Calculated properties

[r²SCAN+rVV10//rev-vdW-DF2] solid In(C9H11F6N2O)(Me)2 (C9H11F6N2O has SMILES CN(C)CCN=C(C=C([O-])C(F)(F)F)C(F)(F)F), molecular crystal, sp. gr. P21/c, Z_prim = 4, one ordered configuration of the disordered crystal (remark: the same calculation in rev-vdW-DF2 missed its lab check on differences between like compounds): magnitude of the static lattice energy (vibrations neglected) = 122.9 kJ/mol, molar sublimation enthalpy Δ_subH_m(298 K) = 117.0 kJ/mol
[a collision-limit estimate on PBE0-D3(BJ)] the gas-phase reaction La(dmp)3 → La(dmp)2 + dmp, dmp: 3-dimethylaminopropyl (remark: not checked against measurements; the functionals disagree widely): log10(k∞,max/s⁻¹) at 200 °C = -11.5, log10(k∞,max/s⁻¹) at 300 °C = -5.7, log10(k∞,max/s⁻¹) at 400 °C = -1.6
[r²SCAN+rVV10] CuInP2S6-type monolayer of CuInP2Se6, in a form with no polar shift, on its own relaxed lattice (remark: not checked against measurements): energy relative to the polar phase = 105.40 meV per 10-atom cell
[CCSD(T) with measured sublimation enthalpies] reaction Ru(C2H5)Cp(CO)2(g) + 6 H2(g) + NH3(g) → Ru(s) + HCN(g) + 2 CO(g) + 6 CH4(g): enthalpy of reaction at 298 K = -2.90 eV
[r²SCAN with HSE06 band edges + a polaron self-interaction correction] ordered Sc₀.₁₂₅Al₀.₈₇₅N (Cm, #8), Na substituting for Al (Na_Al), ordered compound, not a random alloy, Wyckoff site 2a, 4 × N at d_avg = 1.91 Å (remark: a lower state may be missing): ZPL position for electron capture by a center of charge -1 = 3.25 eV, relaxation energy for electron capture in charge state -1 = 0.67 eV, average phonon energy for electron capture in charge state -1 = 77 meV, lower limit of the Huang-Rhys parameter for electron capture at q = -1 = 8.7, classical activation energy for non-radiative electron capture by a centre of charge -1 = 2.50 eV, 300 K emission peak width (FWHM) for capture of a CBM electron by the -1 charge state = 0.56 eV
[ωB97M-V//ωB97X-D3(BJ)] gas-phase dissociation SiH3(OPh)⁻ → SiH2(OPh)⁻ + H (remark: not checked against measurements; the ion is at best metastable): dissociation energy at 0 K = 1.41 eV
[r²SCAN + a Boltzmann size-effect model] Ti₂Rh (I4/mmm, #139), (110) surface orientation, [11̄0] transport direction, no grain boundaries, purely diffuse surface scattering (remark: not checked against measurements; its bulk resistivity comes from a calculation that missed its lab check): resistivity of a 5 nm wide square wire at 295 K = 25.6 μΩ cm, resistivity of a 10 nm wide square wire at 295 K = 17.0 μΩ cm, resistivity of a 20 nm wide square wire at 295 K = 12.5 μΩ cm
[r²SCAN+rVV10] isolated Sb atom on free-standing monolayer 1H-MoS₂ containing a tilt grain boundary of misorientation angle 21.8° made of 5- and 7-membered rings with Mo-Mo homoelemental bonds (remark: this method missed its lab check): E_sheet + E_free atom − E_sheet+atom at the most stable site = 1.98 eV, energy of the Sb atom at its global minimum site, bulk Sb as reference = 0.82 eV, energy at the most stable site relative to an adatom on the pristine sheet = -1.70 eV